crystal & space group & case & functional & remark & electron effective mass [m_e] \\
\hline
Li2TlICl2 & I-42m & - & DFT (r2SCAN) & - & 0.54 \\
Rb2SnBr2Cl4 & I4/mmm & - & hybrid DFT (HSE06) & - & 0.49 \\
PdSeO3 & C2/m & - & MS0 & doubtful: differences from other cells or methods may come from unequal k-meshes, smearings or other settings & 1.25 \\
orthorhombic SrCaMgAsSb & Cmc2$_1$, #36 & - & DFT-LDA & - & 0.29 \\
orthorhombic InAl$_2$PSb$_2$ & Imm2, #44 & - & MS-PBEl & doubtful & 0.21 \\
SnGe2SiSe8 & P2 & - & DFT (PBEsol) & - & 0.51 \\
monoclinic Ba$_2$InGaO$_5$ & Cm, #8 & - & SCAN & - & 0.34 \\
triclinic InGa$_2$Al$_3$Sb$_4$P$_2$ & P1, #1 & - & DFT (PBEsol) & - & 0.08 \\
orthorhombic BaScAgS$_2$Se & Cmcm, #63 & - & r²SCAN+rVV10 & - & 0.94 \\
trigonal AlSiO$_3$ & P-31m, #162 & - & r²SCAN+D4 & doubtful & 2.43 \\
monoclinic Cs$_2$H$_4$AsPO$_8$ & C2, #5 & - & DFT (PBEsol) & - & 0.60 \\
monoclinic InRhF$_6$ & C2/m, #12 & - & r²SCAN+D3(BJ) & doubtful & 2.04 \\
Sr2Ca2SO3 & Imm2 & - & LMBJ & - & 0.63 \\
rhombohedral SnGeO$_3$ & R-3, #148 & - & HISS & doubtful: differences from other cells or methods may come from unequal k-meshes, smearings or other settings & 0.88 \\
rhombohedral ZrSe$_2$ & R-3m, #166 & isolated sheet, 2 layers & rVV10 & doubtful & 0.37 \\
cubic LiLuNiGe & F-43m, #216 & - & HLE16 & doubtful: the gap is so narrow that the bands may be inverted & 0.44 \\